Computed values

With r²SCAN, we obtain for substitutional Sn on the Si site next to substitutional P on the Si site (SnSi–PSi) in quartz (SiO₂) (P3₂21) (net spin 0 μB at charge +1 and 1 μB at charge 0) (remark: one vibration describes it poorly; such values missed their lab check) a Huang–Rhys factor in charge state +1, starting from the geometry of charge state 0 of 90, an effective phonon frequency ħΩ for charge state +1 in the +1/0 configuration coordinate diagram of 19 meV, a Huang–Rhys factor in charge state 0, starting from the geometry of charge state +1 of 57, an effective phonon frequency ħΩ for charge state 0 in the +1/0 configuration coordinate diagram of 24 meV and a spectral width of the emission at T = 0 K (h⁺ capture, initial q = 0) of 0.61 eV.

With DD-r2SCAN, we obtain for a native O interstitial next to an interstitial H atom (Oᵢ–Hᵢ) in monoclinic HfO₂ (net spin 1 μB at charge +2 and 0 μB at charge +1, in a metastable form at charge +1) (remark: the pair isn't bound at some charges; one vibration describes it poorly; one charge is only metastable; from an extrapolated curve; such values missed their lab check) a Huang–Rhys factor in charge state +2, starting from the geometry of charge state +1 of 50.

Calculations on an O-site vacancy next to substitutional C on the O site (VO–CO) in beta-Ga₂O₃ (C2/m) (on the O site with 4 Ga neighbours at a mean 2.01 Å and the O site with 3 Ga neighbours at a mean 1.87 Å, net spin 0 μB at charge +2 and 1 μB at charge +1, in a metastable form at charge +1) with r²SCAN (remark: one charge is never the lowest (negative U); one vibration describes it poorly; from an extrapolated curve; such values missed their lab check) yield a Huang–Rhys factor in charge state +1, starting from the geometry of charge state +2 of 73.